r²SCAN gives HfTi3N4 (Pm-3m, No. 221) a ħω_p of 7.6 eV, a square root of the mean-square Fermi velocity of 0.74 ×10⁶ m/s, a N_↑(EF) + N_↓(EF) of 0.42 per eV per atom, a λe-ph of 0.87, a transport e-ph coupling strength (λtr) of 1.20 and an energy below which phonons contribute 50% of the transport coupling constant λtr of 24 meV.
HSE06 + SOC gives valence-band holes in AgBSe2 (C2/c, No. 15) a peak relaxation-time-normalized power factor at 300 K of 11 ×10¹⁰ W/(m K² s), a peak relaxation-time-normalized power factor at 600 K of 28 ×10¹⁰ W/(m K² s) and a peak relaxation-time-normalized power factor at 900 K of 43 ×10¹⁰ W/(m K² s).
r²SCAN gives Sr3MoO6 (C2/m, No. 12) (remark: without LO-TO splitting) a top zone-centre optical mode of 779 1/cm.
r2SCAN+rVV10 predicts that Cs2SeCl6 (Fm-3m, No. 225) (remark: without LO-TO splitting) has a top zone-centre optical mode of 278 1/cm.
HSE06 + SOC predicts that mobile electrons in Ba3MoO6 (P21/c, No. 14) has a S at carrier concentration 1e+18 cm⁻³ and T = 300 K of -528 uV/K, a S at carrier concentration 1e+19 cm⁻³ and T = 300 K of -335 uV/K, a S at carrier concentration 1e+20 cm⁻³ and T = 300 K of -174 uV/K and a S at carrier concentration 1e+21 cm⁻³ and T = 300 K of -60 uV/K.
r²SCAN predicts that La2(CN2)NCl (Cmmm, No. 65) has a maximum phonon frequency of 2171 1/cm, a maximum longitudinal phonon frequency at the Gamma point of 2165 1/cm, a ⟨ωph⟩ of 399 1/cm, a θD (from mean phonon frequency) of 766 K, a maximum phonon gap width Δω_max of 716 1/cm and an E_ZPE of 74.3 meV/atom.
r²SCAN predicts that Na3PaF8 (I4/mmm, No. 139) has a static relative permittivity of 6.1.
r2SCAN+rVV10 gives AlPoBr (P21/c, No. 14) (calculated at 600 K) a frequency at which the normalised accumulated lattice thermal conductivity for 100 nm crystallites reaches 50% of 27 1/cm and a frequency at which the normalised accumulated lattice thermal conductivity for 100 nm crystallites reaches 90% of 259 1/cm.